{"formula": "two-atom system of uncharged Ge and Kr in free space", "case": "lowest-energy state found, separate α and β spatial orbitals", "xc": "scalar-relativistic r2SCAN", "number of excess majority-spin electrons at a distance of 0.25 Å": 2, "number of excess majority-spin electrons at a distance of 0.3 Å": 0.00, "number of excess majority-spin electrons at a distance of 0.35 Å": 0.00, "number of excess majority-spin electrons at a distance of 0.4 Å": 0.00, "number of excess majority-spin electrons at a distance of 0.45 Å": 0.00, "number of excess majority-spin electrons at a distance of 0.5 Å": 0.00}
{"formula": "two-atom system of uncharged Co and Ag in free space", "case": "lowest-energy state found, separate α and β spatial orbitals", "xc": "scalar-relativistic Hartree-Fock", "remark": "unlike r2SCAN's", "number of excess majority-spin electrons at a distance of 1.1 Å": 4, "number of excess majority-spin electrons at a distance of 1.2 Å": 4, "number of excess majority-spin electrons at a distance of 1.3 Å": 4, "number of excess majority-spin electrons at a distance of 1.4 Å": 4, "number of excess majority-spin electrons at a distance of 1.5 Å": 4, "number of excess majority-spin electrons at a distance of 1.6 Å": 4}